Simulation summary

| Formula | Symmetry | System | Theory | Charge-state transition level (1-/2-) referenced to the VBM [eV] | Charge-state transition level (1-/2-) under the CBM [eV] |
|---|---|---|---|---|---|
| Sr2P6O17 | P2_1 | V_Sr center, Wyckoff position 2a (0.19, 0, 0.38) | r²SCAN with HSE06 band edges | 2.91 | 4.57 |